Computed values

With HSE06+D3, we obtain for a nanosheet of LaHCl2 [R3m] (3 ML) a calculated bandgap of 5.8 eV.

Calculations on the Sb_{Ta} defect in 2H-TaSe2 (1 out of 8) with LDA (remark: doubtful: it includes the strain energy of another functional's geometry) yield a substitution energy E_sub of 3.5 eV.

With PBEsol, we obtain for Sr substituting for Mo in γ-MoC [P-6m2] (1 in 18) a lattice parameter along the a axis of 2.925 Å, a cell length c of 2.825 Å, a mean dopant–neighbour distance over the 6 closest atoms of 2.395 Å and a volume change per atom of 3.060 %.

Calculations on the (010) ZrWMoN2 surface [Cc] (7.8 Å slab) with r²SCAN yield an electronic DOS in a window of about ±0.2 eV centered on the Fermi energy of 0.469 states/eV per atom.

Calculations on Sc substituting for Cd in chalcopyrite CdGeP2 [I-42d] (1 in 8) with DD-r2SCANH yield a calculated largest Eg near the Fermi energy of 1.195 eV, a calculated energy of the lowest unoccupied state relative to the highest occupied state of 0.000 eV, a net spin magnetic moment per cell of 0.988 Bohr magnetons and a largest local spin magnetic moment μ_spin of 0.298 Bohr magnetons. In experiments on undoped CdGeP2 (I-42d), the band gap is 1.8 eV.

Calculations on NaLiMn2Cl6 [R3] with HSE06 (remark: doubtful: it includes the strain energy of another functional's geometry) yield a formation energy referenced to the R-3 phases of NaMnCl3 and LiMnCl3 of 4.570 meV per atom.

Calculations on a nanosheet of Mg2MnCl6 [C2/m] (1-layer-thick film) with HSE06 yield an E_vac − E_VBM of 7.9 eV.

Calculations on In4Ga3Te6Se [P-1] with BEEF-vdW yield an electronic DOS in a window of about ±0.4 eV centered on the Fermi energy of 0.447 states/eV per atom.

With HISS, we obtain for Pt substituting for Ni (4-fold site) in Y2IrNi3Ga4 [C222] (1 in 9) an electronic DOS in a window of about ±0.4 eV centered on the Fermi energy of 0.417 states/eV per atom.

With OFR2, we obtain for the neutral V_{Co} defect in CoAl3 [P63/mmc] (32-atom cell, Al-rich growth conditions) (remark: doubtful: it includes the strain energy of another functional's geometry) a defect formation energy of 1.4 eV.

Calculations on CdMg4O5 [I-4] with r²SCAN (remark: doubtful) yield a directionally averaged hole effective mass (harmonic mean) of 3.872 m_0.

With LDA, we obtain for the Li_{Ag} defect (site 13 of 17) in Ag17Cu3 [P1] (1 out of 34) (remark: doubtful) an electronic DOS in a window of about ±0.4 eV centered on the Fermi energy of 0.247 states/eV per atom.